Relaxed structures from a DFT study of a recoiling B atom in BN; hexagonal BN structure, bonded to 3 N, 192-atom cell at 0 K, at r2SCAN+rVV10's lattice, 59° from pointing at a bonded neighbour, on a line that passes 0.1 Å from the N atom 2.9 Å ahead

They can include metastable forms, forms that only their symmetry keeps from distorting, and reference structures, such as a clean host or a free molecule. Many lattices were held, and may come from another functional. Learned potentials proposed many of the starting structures, and made any amorphous part.

A supercell after a recoil (96 B and 96 N atoms), relaxed in r2SCAN:
192
Lattice="0 0 12.9958 7.4954 8.6549 6.4979 -7.4954 8.6549 6.4979" pbc="T T T"
B 0.065 1.564 1.683
N 0.095 1.392 4.911
B -2.405 2.834 4.91
N -1.161 3.556 4.944
B -3.653 4.998 4.903
N -4.905 5.718 4.883
N -2.406 5.719 4.924
B 0.087 2.834 4.969
N 1.326 3.558 5.041
B -1.158 4.999 4.957
B 1.336 4.999 5.025
B 3.824 4.979 5.046
N 0.09 5.722 4.991
N 2.587 5.724 5.032
B 2.603 10.265 8.049
N -3.641 5.23 8.131
B -4.894 5.944 8.106
B -2.406 5.981 8.148
N -4.91 7.392 8.095
N -2.431 7.44 8.147
N 0.082 7.413 8.141
N 5.09 7.36 8.146
B -6.159 8.096 8.12
B 1.341 8.116 8.132
B 3.844 8.091 8.147
B 6.335 8.072 8.134
B -3.7 8.172 8.134
B -1.171 8.154 8.145
N 3.843 9.535 8.117
N 6.325 9.511 8.146
N 1.339 9.562 8.071
B 5.094 10.247 8.137
B 0.089 10.3 8.064
B 0.144 1.637 8.162
N -2.378 3.063 8.165
N 0.12 3.075 8.177
N 2.623 3.056 8.179
B -1.134 3.798 8.171
B 1.373 3.788 8.183
N -1.154 5.248 8.167
N 1.351 5.232 8.184
N 3.856 5.207 8.164
B 2.606 5.938 8.18
B 5.101 5.917 8.151
B 0.098 5.964 8.167
N 2.591 7.384 8.162
N -6.177 9.536 8.167
N -3.752 9.643 8.247
N -1.189 9.606 8.205
B -5.032 10.408 8.274
B -2.481 10.223 8.61
N -2.478 11.294 9.548
B -1.468 12.189 9.683
B -2.535 11.383 11.178
N -1.165 12.238 11.216
N 1.358 3.553 11.321
B -3.642 4.999 11.348
B 1.357 4.998 11.349
N -4.89 5.718 11.303
N 2.597 5.728 11.344
B 5.104 7.149 11.334
N -6.143 7.884 11.343
N 6.35 7.886 11.3
N 0.102 1.393 11.372
B -2.392 2.839 11.376
B 0.113 2.839 11.363
N -1.142 3.556 11.379
B -1.143 4.998 11.389
N -2.394 5.715 11.403
N 0.103 5.718 11.386
B -4.897 7.157 11.379
B 0.101 7.159 11.442
B 2.599 7.161 11.373
N 1.347 7.888 11.409
N 3.85 7.883 11.38
B -6.147 9.326 11.424
B 1.341 9.327 11.427
B 3.846 9.322 11.384
B 6.345 9.325 11.357
N 2.591 10.047 11.403
N 5.092 10.047 11.381
B 0.112 11.479 11.399
B 2.598 11.486 11.408
N 1.34 12.211 11.405
N 3.839 12.21 11.404
B -1.159 13.701 11.429
B 1.346 13.658 11.399
N 0.095 14.385 11.423
B -2.399 7.154 11.489
N -3.653 7.865 11.513
N -1.148 7.874 11.535
N -4.906 10.041 11.532
N 0.083 10.053 11.466
N -2.413 14.379 11.46
B 3.872 4.941 11.61
B -3.657 9.303 11.605
B -1.174 9.315 11.579
B -4.921 11.492 11.575
N -3.689 12.212 11.601
N -2.415 10.006 11.697
N 3.455 4.729 13.146
N 3.9 5.34 14.168
B -4.819 5.949 14.538
N 5.169 7.418 14.523
B 6.42 8.144 14.541
N -3.581 5.211 14.612
N -4.833 7.388 14.616
B -6.073 8.131 14.578
N 6.392 9.569 14.645
N 0.131 11.681 14.62
N 2.625 11.697 14.646
B -1.126 12.404 14.635
B 1.372 12.415 14.622
B 3.866 12.437 14.647
N -1.139 13.849 14.612
N 1.361 13.861 14.593
B 0.105 14.575 14.603
N 0.094 16.017 14.606
N -2.359 3.034 14.651
N 0.134 2.998 14.746
B -1.1 3.74 14.728
B -2.325 5.915 14.711
N -2.332 7.356 14.728
B -3.581 8.095 14.685
B 3.897 8.095 14.677
N -3.6 9.534 14.694
N -1.092 9.502 14.706
N 1.397 9.506 14.728
N 3.887 9.533 14.691
N -6.1 9.564 14.661
B -2.347 10.242 14.673
B 0.143 10.233 14.686
B -4.848 10.273 14.681
B 2.633 10.251 14.694
B 5.133 10.275 14.665
N -2.366 11.686 14.655
B -3.619 12.418 14.672
B 1.474 3.529 14.822
N -1.077 5.175 14.778
B 2.629 5.883 14.781
N 0.183 7.302 14.814
N 2.664 7.33 14.821
B -1.073 8.052 14.752
B 1.405 8.059 14.806
N 1.469 5.051 14.915
B 0.203 5.834 14.854
N -3.634 12.171 17.642
B -4.879 11.482 17.748
B -2.397 11.476 17.724
N 0.112 14.378 17.736
B -6.143 9.329 17.846
B -3.645 9.323 17.816
N -4.896 10.037 17.792
N -2.392 10.032 17.788
B 0.099 11.492 17.815
B 2.602 11.494 17.837
N -1.144 12.208 17.777
N 1.355 12.212 17.791
N 3.853 12.212 17.841
B -1.143 13.656 17.785
B 1.356 13.655 17.762
B 0.105 15.819 17.779
B -4.899 7.164 17.872
B -2.402 7.162 17.905
B 5.086 7.173 17.948
N -6.149 7.885 17.869
N -3.651 7.878 17.867
N -1.152 7.881 17.919
N 6.34 7.888 17.911
B -1.149 9.324 17.863
B 1.347 9.33 17.906
B 3.846 9.333 17.916
B 6.347 9.334 17.896
N 0.101 10.047 17.863
N 2.599 10.051 17.888
N 5.098 10.051 17.897
N -2.374 14.378 17.865
B 0.095 7.164 17.96
B 2.59 7.165 17.984
N 1.345 7.887 17.958
N 3.841 7.889 17.953
N -1.049 13.957 20.691
B -2.263 14.684 20.768
B 0.208 14.663 20.794
N 0.18 11.738 20.859
B 1.438 12.442 20.85
N 1.432 13.897 20.878
N 0.175 16.083 20.948
N 2.656 11.708 20.971
B 3.904 12.423 21.074
B -0.804 12.688 21.311
B 0.098 15.832 24.405

A supercell after a recoil (96 B and 96 N atoms), relaxed in r2SCAN:
192
Lattice="0 0 12.9958 7.4954 8.6549 6.4979 -7.4954 8.6549 6.4979" pbc="T T T"
B 0.126 1.543 1.556
N 0.125 1.51 4.895
B -2.373 2.954 4.911
B 0.125 2.952 4.917
N -1.124 3.673 4.928
N 1.372 3.671 4.939
B -3.623 5.112 4.921
B -1.124 5.113 4.946
B 1.371 5.112 4.941
B 3.866 5.111 4.929
N -4.875 5.832 4.902
N -2.374 5.832 4.941
N 2.619 5.834 4.945
N 0.122 5.835 4.961
B 0.073 1.459 8.12
N -2.41 2.908 8.133
N 0.087 2.906 8.136
B -1.16 3.631 8.133
B 1.341 3.636 8.124
N -3.649 5.089 8.134
N -1.149 5.075 8.137
N 1.354 5.076 8.133
N 3.859 5.093 8.11
B -4.891 5.827 8.129
B -2.395 5.803 8.134
B 0.106 5.793 8.141
B 2.605 5.805 8.13
N -2.388 7.246 8.128
N 0.114 7.235 8.137
N 2.613 7.247 8.122
N -4.883 7.281 8.123
N 5.121 7.268 8.114
B -3.631 7.981 8.128
B -1.131 7.951 8.132
B 1.362 7.961 8.132
B 3.863 7.975 8.121
B 6.371 8.003 8.117
B -6.1 8.057 8.11
N -3.618 9.425 8.137
N -1.121 9.39 8.125
N 1.362 9.404 8.128
N 3.86 9.416 8.132
N 6.375 9.446 8.12
N -6.063 9.546 8.092
B -2.355 10.103 8.134
B 0.116 10.122 8.128
B 2.606 10.131 8.14
B 5.106 10.145 8.146
B -4.773 10.285 8.144
N 0.11 1.477 11.279
B 0.073 2.897 11.33
B 3.873 5.129 11.271
N 2.649 5.863 11.257
B 2.634 7.288 11.293
B 5.125 7.283 11.315
N 3.882 8.012 11.305
B -2.381 2.947 11.375
N 1.373 3.58 11.413
N -1.127 3.666 11.369
B -3.621 5.117 11.377
B -1.113 5.127 11.387
N -4.872 5.836 11.378
N -2.373 5.836 11.368
N 0.117 5.854 11.412
B -4.874 7.28 11.381
B -2.374 7.28 11.372
B 0.122 7.283 11.366
N -6.122 8.001 11.379
N -3.625 8 11.383
N -1.13 8.006 11.36
N 1.376 8.007 11.352
N 6.374 8.004 11.354
B -6.123 9.444 11.388
B -3.626 9.443 11.391
B -1.128 9.445 11.378
B 1.374 9.443 11.373
B 3.875 9.45 11.357
B 6.371 9.446 11.376
N -4.875 10.164 11.398
N -2.378 10.165 11.391
N 0.122 10.165 11.387
N 2.623 10.168 11.376
N 5.124 10.169 11.385
B -4.877 11.606 11.415
B -2.379 11.606 11.405
B 0.121 11.605 11.399
B 2.622 11.606 11.399
N -3.628 12.325 11.421
N -1.129 12.326 11.404
N 1.371 12.327 11.403
N 3.871 12.328 11.415
B -1.13 13.766 11.403
B 1.371 13.766 11.397
N -2.38 14.485 11.414
N 0.12 14.486 11.388
B 1.41 5.171 11.644
N 1.53 4.225 12.77
B 1.054 3.916 14.057
N 0.047 2.96 14.454
B -4.932 5.805 14.643
N -4.928 7.248 14.628
B 6.299 7.928 14.634
B -6.18 7.959 14.614
B -3.677 7.976 14.644
N -6.169 9.403 14.61
N -3.666 9.42 14.62
N 6.316 9.382 14.627
B -4.916 10.132 14.611
B -2.413 10.148 14.628
B 5.074 10.114 14.638
N -4.903 11.576 14.622
N -2.399 11.591 14.61
N 0.099 11.587 14.64
N 2.592 11.575 14.647
B -3.648 12.306 14.611
B -1.144 12.317 14.618
B 1.35 12.309 14.639
B 3.842 12.296 14.636
N -1.13 13.767 14.609
N 1.358 13.759 14.625
B -2.384 14.478 14.609
B 0.121 14.502 14.613
N 0.14 15.961 14.605
N -2.426 2.929 14.693
B -1.195 3.66 14.654
N 3.76 4.949 14.722
N -3.682 5.09 14.673
N -1.195 5.105 14.739
B -2.439 5.82 14.705
N 5.047 7.186 14.668
N -2.43 7.262 14.698
B 3.815 7.937 14.702
B -1.18 7.988 14.73
N -1.167 9.428 14.669
N 1.335 9.409 14.705
N 3.826 9.389 14.668
B 0.09 10.141 14.671
B 2.585 10.126 14.671
B 0.048 5.838 14.85
B 2.545 5.761 14.793
N 2.57 7.217 14.78
N 0.062 7.273 14.83
B 1.327 7.964 14.774
N 1.278 5.106 14.87
N -6.125 7.989 17.837
B -6.123 9.422 17.789
B -3.608 9.42 17.823
B 6.351 9.419 17.833
N -4.86 10.132 17.761
N -2.371 10.158 17.85
B -4.823 11.554 17.772
B -2.368 11.604 17.817
N -3.619 12.321 17.765
N -1.123 12.326 17.845
B -1.122 13.771 17.829
N -2.366 14.493 17.788
B -4.872 7.269 17.869
B -2.369 7.271 17.918
B 2.618 7.275 17.943
B 5.112 7.269 17.899
N -3.62 7.986 17.872
N -1.125 7.998 17.937
N 3.867 7.996 17.923
N 6.361 7.985 17.861
B -1.121 9.439 17.904
B 1.372 9.441 17.933
B 3.865 9.438 17.909
N 0.125 10.163 17.914
N 2.62 10.163 17.921
N 5.115 10.157 17.872
B 0.125 11.606 17.884
B 2.621 11.605 17.899
N 1.373 12.327 17.888
N 3.87 12.326 17.885
B 1.375 13.771 17.873
N 0.127 14.492 17.856
B 0.124 15.937 17.861
B 0.124 7.276 17.953
N 1.372 7.999 17.954
N -2.41 11.537 21.135
N 0.087 11.562 21.126
B -1.17 12.274 21.134
B 1.331 12.289 21.136
N -1.192 13.708 21.142
N 1.316 13.732 21.132
B 0.059 14.441 21.129
N 0.063 15.883 21.12
N 2.582 11.573 21.151
B -3.73 12.112 21.178
B 3.822 12.303 21.179
B -2.474 14.376 21.175
B 0.118 15.924 24.358
